## TaW₂Mo₃C₆ in P3m1
MACE-MPA-0 (machine-learned potential) results
bulk modulus K: 400 GPa

## Ag₄CuAuIn₂ in Pmm2
SevenNet-0 (machine-learned potential) results
bulk modulus K: 89 GPa